Simulation summary

formula, space group, case, functional, remark, result
bare W(110) surface, -, "C atom (in C6H5S; bonded to H and 2 C, and to W of the surface; C-C 1.44 Å, C-surface W 2.53 Å; one of 2 alike) of reacted PhSH (split into C6H5S (on W) and H (on W)), θ = 0.88 nm⁻²", RPBE ΔSCF on r2SCAN+rVV10 geometries, not checked against measurements; other products may be lower, "core-level C 1s binding-energy shift (relative to C bonded to H and 2 C in gaseous PhSH, which has several such atoms, after adding the adsorbate-free surface's work function) -0.72 eV"
m-zirconia, -, "N(O)–Nb(Zr), charge 0, on the O site with 4 Zr at 2.15 to 2.27 Å, atom: Nb with 1 N at 1.95 Å and 6 O at 1.97 to 2.26 Å, part of the defect", HSE06 ΔSCF on r2SCAN geometries, "such values missed their lab check, which had only other elements", core-level Nb 3d binding-energy shift (relative to Nb on Zr's site at charge +1) -1.00 eV
alpha-alumina, No. 167, "point defect Mo(i), charge +1, spin 1/2, about Ci symmetry, nucleus: Al with 6 O at 1.83 to 2.00 Å, 2.85 Å from the atom with the most spin, mean of 2 alike", DD-PBE0 on HSE06 geometries, -, net spin on the atom (in its Voronoi cell) 0.004 electrons
the reaction SiBrI2* → SiI2* + Br* on Si-terminated HfSi(210) (axes b < c < a), -, -, RPBE//rev-vdW-DF2, the saddle is mainly another motion than the bond's breaking; further bonds break past the saddle, activation barrier from the adsorbed reactant 0.08 eV
"thulium-doped o-HfO2 (Pbcn), dopant content 6.25% of cation sites, compensating oxygen-vacancy content 1.56% of oxygen sites", -, "stress-free, Hf30Tm2O63 SQS supercell, one configuration", HSE06 on r2SCAN+rVV10 geometries, not checked against measurements; 4f levels left out, computed band gap (counting any defect levels) 5.02 eV
HZO, No. 7, "La(Hf)–V(O), polar orthorhombic phase, Hf and Zr in alternate (001) planes, charge -2, spin 1/2, on the O site with 2 Hf and 1 Zr at a mean 2.11 Å, about C1 symmetry, nucleus: La with 7 O at 2.33 to 2.89 Å, part of the defect, 3.53 Å from the atom with the most spin", r2SCAN on HSE06 geometries, hardly checked against measurements for such a metal; the isotropic part lacks core polarization, isotropic ¹³⁹La hyperfine coupling a -12.0 MHz; axial ¹³⁹La hyperfine coupling b (A∥ = a + 2b) 6.25 MHz
indium phosphide, -, "Mg(In)–P(In), charge -1, C1 symmetry, local vibrational mode: the 11th highest of 14 found about its light atoms, in a phonon gap", r²SCAN, "its lab check passed, but had no case like this; further local modes may be missing", harmonic wavenumber 216 cm-1; harmonic wavenumber (²⁶Mg in place of ²⁴Mg at the defect's Mg) 215 cm-1
a Si dangling bond (backed by two O and one Si) with B in place of the Si near the interface of SiO2 on Si(111), -, 1.4 Å into the amorphous SiO2 from interface 1, TASK, one site in one model; one charge is only metastable; includes a wider rearrangement of the stack; its depth differs with its charge; the same calculation in HSE06 missed its lab check, transition level above valence band of Si (+2/0) -1.29 eV
a-HfO2 with OH coverage of 6.7 nm⁻², -, "O atom (in C4H10O3P; bonded to P; accepting 2 H bonds from O) of reacted BuPO3H2 (split into C4H10O3P (on Hf) and H (on O)), θ = 0.42 nm⁻²", PBEsol ΔSCF on r2SCAN+rVV10 geometries, "its lab check passed, but had no case like this; one small patch, and a learned potential made the glass; other products may be lower", "core-level O 1s binding energy (from the vacuum level of the adsorbate-free surface, calibrated to one measured line) 535.54 eV; core-level O 1s binding-energy shift (relative to the substrate's own line) 1.03 eV"
amorphous indium gallium zinc oxide with an atomic ratio of In:Ga:Zn = 3:1:1, -, "Ga atom (bonded to 5 O; 3.27 Å from the defect) at interstitial H (charge -1; as H on metal; nearest metals Zn at 1.7 Å, In at 1.8 Å, Zn at 2.8 Å, Ga at 3.1 Å and In at 3.2 Å)", LAK on r2SCAN geometries, such values missed their lab check; a learned potential made the glass; usually not the lowest form at this charge, quadrupole coupling C_Q of ⁷¹Ga 14.3 MHz
the reaction PF3* → PF2* + F* on Mo/Si-terminated tetragonal MoSi2(110), -, -, harmonic transition-state theory on optB88-vdW//rev-vdW-DF2, the same calculation in rev-vdW-DF2 missed its lab check on barriers, "log10 of the forward rate constant in s⁻¹ (200 °C) 4.6; log10 of the forward rate constant in s⁻¹ (300 °C) 6.0; log10 of the forward rate constant in s⁻¹ (400 °C) 6.9; log10 of the backward rate constant in s⁻¹ (300 °C, per site at unit coverages) 7.7; log10 of the reaction probability per collision from the gas (300 °C) 0.0"
Al2O3 layer on the (0001) surface of Al0.25Ga0.75N, -, Ga atom (bonded to 4 N at 1.92 to 1.97 Å; 3.7 Å from the defect's centre; 4.1 Å into the Al0.25Ga0.75N from the interface at the N face (000-1) of Al0.25Ga0.75N) at interstitial H (charge -1; 4.8 Å into the Al0.25Ga0.75N from the interface at the N face (000-1) of Al0.25Ga0.75N) in a stack, PBEsol ΔSCF on HSE06 geometries, atoms' shifts narrowly missed their lab check; one small model of the interface; the glass has partly ordered, core-level Ga 2p binding-energy shift (relative to the mean line inside the Al0.25Ga0.75N without the defect) -0.38 eV; initial-state part of the Ga 2p shift (relative to the mean line inside the Al0.25Ga0.75N without the defect) -0.38 eV; final-state (screening) part of the Ga 2p shift (relative to the mean line inside the Al0.25Ga0.75N without the defect) 0.00 eV
one adsorbed Ti atom on an Zr(0001) substrate, -, -, GGA-PBEsol, the same calculation in r2SCAN+rVV10 missed its lab check on metal adatoms, adsorption energy from the free atom (negative if bound) -4.588 eV
amorphous gallium zinc oxide with an atomic Ga:Zn ratio of 1:1, -, "O atom (neighbours Ga at 1.83 Å (which has 4 O), Zn at 1.89 Å (4 O), Ga at 1.90 Å (5 O)), defect-free, melt-quenched sample 4, broadened by 1 eV, energy scale aligned to the experimental peak of ZnO", r2SCAN with half a core hole, not checked against measurements; a learned potential made the glass, peak cross-section of the O K-edge absorption (1st of 5 peaks) 0.85 Mb; peak cross-section of the O K-edge absorption (2nd of 5 peaks) 0.83 Mb; peak cross-section of the O K-edge absorption (3rd of 5 peaks) 1.19 Mb; peak cross-section of the O K-edge absorption (4th of 5 peaks) 0.88 Mb; peak cross-section of the O K-edge absorption (5th of 5 peaks) 0.58 Mb
SiHCl3* dissociation into SiCl3* and H* on Si-terminated Mo3Si(110) with 16.3 preadsorbed O atoms per nm², -, periodic surface cell of 1.35 square nanometres, rev-vdW-DF2, "this method missed its lab check on clean surfaces' barriers; the surface itself rearranges; counts from the reactant's rearranged layer; the top may be too high, as its layer is in a higher form than the reactant's; the search may have missed a lower arrangement of the layer; may include a further rebuilding of the surface; only an estimate, as no saddle converged; it binds differently on the clean surface; the clean surface's value is doubtful", "energy of the transition state less that on the clean surface, both relative to the gas 1.30 eV"
amorphous SiOₓ with x = 1.5 (modelled as Si44O66), -, "reaction Si-O + NH3 → Si-NH2 + H-O of one molecule with one Si-O bond, at one 1.63 Å bond picked for a low transition state, with the attacked Si bonded to 3 O and 1 Si, and the leaving O to 2 Si at an angle of 157° to the bond, with the molecule beside it, before it reacts", r2SCAN+rVV10, the glass is a bond-switching model, Bader charge of the attacked Si 2.63 e; Bader charge of the leaving O -1.64 e; Bader charge of the molecule's N -1.19 e; Bader charge of the transferred H 0.41 e
"bare α-quartz SiO2(0001), closed by siloxane bridges", -, "etch step (*O)3SiF + HF(g) → (*O)2SiF2 + *OH (HF breaking the Si-O back bond; once the site has reacted with 1 HF), 1.44 nm² cell", HSE06-D3(BJ)//r2SCAN+rVV10 with a CCSD(T) cluster correction, r2SCAN+rVV10 missed its lab check on barriers, activation barrier (from the adsorbed state) 1.35 eV; transition-state energy (relative to the separated reactants) 1.08 eV; reverse barrier 0.81 eV
H⁺ release from [Fe(C2H7NO)(H2O)4]²⁺ yielding [Fe(C2H7NO)(OH)(H2O)2]⁺ + H2O in water, -, "ligand, in any protonation state: ethanolamine", LC-ωPBE-D3(BJ)/SMD//B3LYP-D4 with no outer waters and a literature proton hydration energy, the same calculation in ωB97M-V/SMD missed its lab check; the method's mean absolute error on like measurements is 4.1 log units, pKa at 25 °C 9.3
amorphous indium zinc oxide with an atomic In:Zn ratio of 2:1, -, "In atom (bonded to 4 O; 2.57 Å from the defect) at interstitial H (charge +1; as a hydroxyl; nearest metals In at 2.6 Å, In at 2.6 Å, In at 2.6 Å, In at 2.7 Å and Zn at 2.8 Å)", r²SCAN, "not checked against measurements; a learned potential made the glass; includes a lasting rearrangement of the glass; without the cell's charged background, about 0.2 eV higher per unit of positive charge; with the core hole its sign may differ", initial-state In 1s binding-energy shift (relative to its element's mean in the defect-free film) 0.61 eV; initial-state In 1s binding-energy shift (relative to the same atom without the defect) 0.04 eV
amorphous In-Ga-Zn oxide (In:Ga:Zn = 3:1:2), -, "O atom (neighbours Ga at 1.84 Å (which has 4 O), Zn at 1.95 Å (4 O), Ga at 1.96 Å (5 O); 2.96 Å from the defect) at an O vacancy (charge 0; the missing O was bonded to 1 In, 1 Ga and 2 Zn; nearest metals In at 1.4 Å, Zn at 1.8 Å, Zn at 2.6 Å, Ga at 3.0 Å and Ga at 3.6 Å)", r2SCAN with a full core hole, such values missed their lab check; a learned potential made the glass, shift of the onset of the O K-edge absorption (relative to the same atom without the defect) -0.37 eV; shift of the centroid of the O K-edge absorption (relative to the same atom without the defect) 0.31 eV
gallium nitride, -, "In(Ga)–V(N), charge 0, spin 1/2, about Cs symmetry, nucleus: N with 4 Ga at 1.94 to 1.95 Å, 5.05 Å from the atom with the most spin, mean of 2 alike", r2SCAN on HSE06 geometries, -, quadrupole coupling eQVzz/h of ¹⁴N 0.19 MHz; net spin on the atom (in its Voronoi cell) 0.044 electrons
amorphous gallium zinc oxide with an atomic Ga:Zn ratio of 1:5, -, "O atom (bonded to 4 Zn at 1.96 to 2.00 Å) (the higher in coupling of 2 such), defect-free, melt-quenched sample 4", r²SCAN, "such values missed their lab check; a learned potential made the glass; the sign means little, as η is near 1", quadrupole coupling C_Q of ¹⁷O -1.57 MHz; field-gradient asymmetry η 0.97
rhodium, No. 225, "cleavage along a (111) plane doped with Ca at Rh sites, calcium sheet concentration 4.0/nm², equivalent to 1 in every 4 primitive planar cells, neutral supercell, split at an interlayer distance of 2.19 Å", RPBE on rescaled r2SCAN geometries, the same calculation in r2SCAN missed its lab check; may be of another magnetic state, "change in the relaxed work of separation per Ca atom (its segregation energy from the crystal to the new surface, negative if it embrittles) -1.76 eV; relative change in the relaxed work of separation (from the pure crystal's) -30.0 %"
substitutional W on a Ti site at the C54 TiSi2(001)/Ta-terminated WC-type TaN(0001) coincidence interface, -, "1.38 nm² per solute atom, 7:19 coincidence of surface unit cells, 4.2° in-plane rotation, strain in TaN of -1.2% and -1.8%, a-axis shortest and c-axis longest", RPBE, "not checked against measurements; an idealized interface, with no sites tried inside the TaN", segregation energy from a substitutional site in bulk TiSi2 (negative if bound) (most stable site) -0.11 eV
the reaction HCO* → CH* + O* on Al-terminated D023-ZrAl3(110), -, -, rev-vdW-DF2, this method missed its lab check, activation barrier from the adsorbed reactant 0.28 eV
amorphous indium gallium zinc oxide with an atomic ratio of In:Ga:Zn = 2:3:1, -, "O atom (bonded to 1 In and 2 Ga; 3.09 Å from the defect) at an O vacancy (charge +2; the missing O was bonded to 1 In, 1 Ga and 1 Zn; nearest metals Zn at 1.7 Å, Ga at 1.9 Å, In at 2.3 Å, Ga at 3.5 Å and Ga at 3.8 Å)", r²SCAN, such values missed their lab check; a learned potential made the glass, quadrupole coupling C_Q of ¹⁷O 5.83 MHz; field-gradient asymmetry η 0.27
amorphous InGaZnO4 of low density (4.75 g/cm³), -, "O atom (neighbours Ga at 1.83 Å (which has 4 O), Zn at 2.00 Å (4 O), In at 2.06 Å (5 O)), defect-free, quenched sample 7, 1 eV broadening, energy scale calibrated to ZnO's measured peak", r2SCAN with half a core hole, such values missed their lab check; a learned potential made the glass, onset of the O K-edge absorption (where the cross-section reaches 0.25 Mb) 532.14 eV; centroid of the O K-edge absorption (over 528 to 548 eV) 538.72 eV; peak energy of the O K-edge absorption (1st of 4 peaks) 535.6 eV; peak energy of the O K-edge absorption (2nd of 4 peaks) 537.5 eV; peak energy of the O K-edge absorption (3rd of 4 peaks) 544.1 eV; peak energy of the O K-edge absorption (4th of 4 peaks) 546.9 eV
"adsorbed H atom on CH3-precovered Ir(211), CH3 precoverage 8.2 × 10¹⁴ cm⁻²", -, periodic surface cell of 1.09 square nanometres, RPBE//rev-vdW-DF2, the same calculation in rev-vdW-DF2 missed its lab check on clean surfaces, formation energy (against H2(g)) -0.21 eV; change in adsorption energy from the clean surface (positive if weaker) 0.44 eV
LiRh3 intermetallic, No. 44, "single-crystalline, (100) top surface, I ∥ [001], specularity parameter p = 0 at all surfaces", r2SCAN + a Boltzmann size-effect model, not checked against measurements; its bulk resistivity comes from a calculation that missed its lab check, square-wire resistivity at 295 K (5 nm wide) 24.4 μΩ cm; square-wire resistivity at 295 K (10 nm wide) 18.0 μΩ cm; square-wire resistivity at 295 K (20 nm wide) 14.9 μΩ cm
atom of ruthenium replacing aluminum at the coincidence interface joining the (111) face of Al3Sc to the (0001) face of titanium, -, "solute replaces Al, solute–interface distance 1.2 Å, concentration 1 atom per 0.87 nm², surface meshes matched 1:4, azimuthal rotation 0°, epitaxial strains in Ti of -1.6% and -1.6%", r²SCAN, "not checked against measurements; an idealized interface, with no sites tried inside the Ti", segregation energy from a substitutional site in bulk Al3Sc (negative if bound) 0.35 eV
4H-silicon carbide, -, "Sc(Si)–O(i), most favourable atomic arrangement for each defect charge", r²SCAN, not checked against measurements, "relaxation volume (charge -1, Fermi level at the valence band top) 19.2 Å³; relaxation volume (charge -1, Fermi level at the conduction band bottom) 18.8 Å³; slope of the formation energy with tensile biaxial strain in the (001) plane (charge -1, Fermi level at the valence band top) -646 meV/%; slope of the formation energy with tensile strain under uniaxial stress along [100] (charge -1, Fermi level at the valence band top, minimum over orientations) -321 meV/%; slope of the formation energy with tensile strain under uniaxial stress along [100] (charge -1, Fermi level at the valence band top, maximum over orientations) -134 meV/%"
dissociation of adsorbed Si3H8 into adsorbed SiH3SiHSiH3 and adsorbed H on the Si-terminated (011) surface of PtSi (b < a < c setting) precovered with 15.8 Si per nm², -, periodic surface cell of 1.58 square nanometres, RPBE//rev-vdW-DF2, "the surface itself rearranges; the search may have missed a lower arrangement of the layer; the reactant is unbound in this method, so this means little", activation barrier from the adsorbed reactant 0.69 eV